Simulation summary

Within r2SCAN+rVV10 and HSE06, Eu$_{4}$OCl$_{6}$ (space group P6$_{3}$mc, hexagonal) (remark: signs depend on the cell's orientation) is found to have a piezoelectric stress constant (e$_{15}$) of 0.06 C/m2, a piezoelectric stress constant (e$_{31}$) of 0.07 C/m2 and a piezoelectric stress constant (e$_{33}$) of -0.22 C/m2.

Within r2SCAN and HSE06, RuZnSbO$_{6}$ (space group P4$_{2}$nm, tetragonal) (remark: signs depend on the cell's orientation) is found to have a piezoelectric stress constant (e$_{15}$) of -0.04 C/m2, a piezoelectric stress constant (e$_{31}$) of -0.03 C/m2 and a piezoelectric stress constant (e$_{33}$) of -0.31 C/m2.

Within r²SCAN, BaSrZnN2 (space group I4mm) (remark: signs depend on the cell's orientation) is found to have a piezoelectric stress constant (e$_{15}$) of 0.21 C/m2, a piezoelectric stress constant (e$_{31}$) of 0.40 C/m2 and a piezoelectric stress constant (e$_{33}$) of -0.41 C/m2.

Within r²SCAN, ScNbIr2Sb2 (space group Pmn21) (remark: signs depend on the cell's orientation) is found to have a piezoelectric stress constant (e$_{15}$) of 0.39 C/m2, a piezoelectric stress constant (e$_{24}$) of -0.40 C/m2, a piezoelectric stress constant (e$_{31}$) of 0.44 C/m2, a piezoelectric stress constant (e$_{32}$) of -0.33 C/m2 and a piezoelectric stress constant (e$_{33}$) of 0.10 C/m2.